CaBiGaO4 (Pbca), no spin by r²SCAN+U → cell volume per atom 15.7 Å3/atom
Nb5Mn4Pd (C2, no. 5) by DFT (r2SCAN) → ρ_calc 8.25 g/cm³, energy relative to competing phases 47 meV/atom, cohesive energy of the solid 5.00 eV per atom, total DOS at the Fermi energy 0.90 per eV per atom
MgZnBeO3 (Cc, no. 9) by DFT (r2SCAN) → formation enthalpy -2.47 eV per atom
PrCd3 (Fm-3m, no. 225), (111) surface plane by DFT-PBEsol → E_surf 0.99 J/m²
Rh7V3O20 (Cmmm, no. 65) by DFT (r2SCAN) → ρ_calc 6.49 g/cm³, cohesive energy of the solid 5.11 eV per atom, total DOS at the Fermi energy 0.31 per eV per atom
Ge2Si3Se5 (Immm) by r²SCAN+rVV10 → net magnetic moment μ 0.00 μB per atom
SeO2 (Cccm) by r²SCAN+rVV10, harmonic → r2SCAN wavenumber of the lowest Γ-point optical phonon (negative when imaginary) 17 1/cm, highest Γ-point phonon frequency without LO-TO splitting (r2SCAN) 960 1/cm, lowest phonon frequency at cell-doubling wave vectors from r2SCAN (negative values denote imaginary modes) 4 1/cm, r²SCAN maximum phonon frequency ω_max 961 1/cm
CrHfF6 (I4/mmm, no. 139), (001) surface plane by DFT (r2SCAN) → ionization potential (IP) 5.16 eV
FeMoF6 (R-3, no. 148) by r²SCAN+U → largest site-resolved magnetic moment 4.07 Bohr magnetons, μ0M 0.22 T, energy by which FM order is favored over the best competing order -87 meV per magnetic atom
MoBr3 (P-62m, no. 189) by r²SCAN+rVV10 → formation enthalpy -0.77 eV per atom [experimental value: MoBr3 (phase not stated): formation enthalpy -284 kJ/mol (298 K)]
NiPd2O5 (P-3) by r²SCAN+U (remark: the magnetic order is undecided) → largest site-resolved magnetic moment 1.65 Bohr magnetons, μ0M 0.00 T, energy by which FM order is favored over the best competing order -4 meV per magnetic atom
MgGa2O2 (P3m1, no. 156) by DFT (r2SCAN) → cell volume per atom 12.4 Å3/atom
LiCaAlF6 (P-31c, no. 163) by r²SCAN+rVV10 → rigidity modulus 40 GPa, E-modulus 102 GPa [experimental value: Young's modulus 110 GPa (single crystal)]
NiPd4Au6 (C2/m, no. 12) by OFR2 → formation enthalpy -0.04 eV per atom
Sr3SnOSe4 (I4cm, no. 108), no spin by DFT (r2SCAN) → ρ_calc 4.84 g/cm³, cohesive energy of the solid 4.31 eV per atom
AlZr2Se6 (R-3m, no. 166) by r²SCAN+rVV10 → net magnetic moment μ 0.00 μB per atom